{"formula": "AgNi4Ca2Sb3", "sg": "#115", "xc": "HISS", "calculated electronic band gap [eV]": 0.00}
{"formula": "Al6Ni2CoRu", "sg": "#156", "xc": "r2SCAN", "calculated electronic band gap [eV]": 0.00}